DFT results

r2SCAN on r2SCAN+rVV10 geometries predicts that a surface Hf atom (bonded to 3 O and 4 F; 2.2 Å below the surface's top heavy atom; one of 3 alike) of fluorinated (-111) surface of monoclinic HfO2 with 18.3 F atoms per nm² (remark: the surface is metastable, as it has a lower form) has a Bader charge of Hf (ground state) of 2.70 e and a Bader charge of Hf (with the core hole, counting its charge) of 2.89 e.